Crystal & Symmetry & Theory & Remark & Result \\
\hline
NiRuPt$_{6}$ & C2/m & r2SCAN meta-GGA & - & saturation magnetic polarisation J$_{s}$ 0.43 T; spin polarization ratio at the Fermi level 11 % \\
Ba$_{2}$NiZn$_{4}$ & I4/mmm & r2SCAN meta-GGA & metallic, and in good metals electrons carry most of the heat & bulk-to-shear modulus ratio 2.67; longitudinal speed of sound 3.22 km/s; shear wave velocity 1.61 km/s; Debye velocity 1.81 km/s; Debye characteristic temperature 179 K; glass limit of κ$_{lat}$ 0.40 W/(m·K) \\